First-principles data

r2SCAN run on pristine Si(100) in the p(2×2) buckled-dimer reconstruction after an uptake of 5.1 H atoms nm⁻², recoil ejection of H from the surface, outward normal impulse on an outermost hydrogen atom bound to 1 surface silicon atom, 1.18 nm² simulation cell at 0 K (remark: Bader's method divides the host's own bonds unreliably) finished: mean partial charge from Bader analysis on the silicon attached to it before momentum transfer = 0.69 e